Simulation summary

formula; system; theory; remark; core-level Al 2p3/2 binding-energy shift (relative to the substrate's own line) [eV]
amorphous Al₂O₃ surface with F at an areal density of 7.2 atoms/nm²; "surface Al atom (bonded to 2 F and 2 O, and to N of the adsorbate; 0.8 Å below the adsorbate-free surface's top heavy atom) beside intact adsorbed SiMe2(NMe2)2, surface concentration Γ = 0.90 nm⁻²"; HSE06 ΔSCF on r2SCAN+rVV10 geometries; "its lab check passed, but had no case like this; one small patch, and a learned potential made the glass; the surface is metastable, as it has a lower form"; 0.06